orthorhombic Nb$_2$O$_7$Ra$_2$(010) in Cmcm, no. 63 by DFT-r2SCAN => E$_{surf}$ 0.3 J m⁻²
orthorhombic NaO$_4$V$_2$ in Pnma, no. 62 by DFT-r2SCAN => largest local moment 1.23 Bohr magnetons, spontaneous magnetization 0.50 T, modulus of the electron spin polarization P(E$_F$) 100 %, magnetic energy difference ΔE = E$_{other}$ − E$_{FM}$ (lowest-energy other order) 20 meV per magnetic atom
monoclinic InIrO$_4$(11$\bar{1}$) in P2/c, no. 13 by DFT-r2SCAN => workfunction 5.8 eV
trigonal SSeW in P$\bar{3}$m1, no. 164 by r²SCAN+rVV10 => bulk modulus 56 GPa
hexagonal F$_3$MgTl(11$\bar{2}$6) in P6$_3$/mmc, no. 194 by DFT-r2SCAN => E$_{surf}$ 0.6 J m⁻²
orthorhombic Sc$_6$Te$_2$Zn(100) in Pnma, no. 62 by r²SCAN+rVV10 => E$_{surf}$ 1.0 J m⁻²
Sr3Pd2Zn2P4 in P-3m1, (0001) surface by DFT-r2SCAN (remark: on (0001), S next to Zn, H to P) => ΔE‡_diss(H$_2$S*, r²SCAN) 0.33 eV, energy of dissociatively adsorbed H$_2$S with adjacent fragments, using the r²SCAN functional -0.24 eV, E$_{TS}$ for H$_2$S dissociation in r2SCAN -0.062 eV
rhombohedral BS$_2$Tl in R$\bar{3}$m, no. 166 by DFT-r2SCAN => single-particle level of the hole polaron measured from the VBM 0.59 eV, self-trapping energy of the hole polaron 0.18 eV
LaCuSb2 in P4/nmm by DFT-r2SCAN => atomic volume 25 Å3/atom
tetragonal Co$_{14}$Pt(210) in P4$_2$/mnm, no. 136 by DFT-r2SCAN => E$_{surf}$ 2.2 J m⁻²
orthorhombic LaN$_2$Ti in Pmmn, no. 59 by DFT-r2SCAN => D$_{calc}$ 6.37 g/cm^3, formation energy with respect to competing phases 22 meV/atom, cohesive energy (E$_{coh}$) 6.26 eV/atom, density of states at the Fermi energy 0.39 per eV per atom
monoclinic Li$_4$N$_6$Si$_2$Sr$_3$ in C2/m, no. 12, lithium vacancy by the study of a defect (r²SCAN+rVV10, against HSE06's band edges, with one trapped carrier's self-interaction removed) => E$_{form}$ (mid-gap Fermi level, growth conditions favoring the defect) 0.54 eV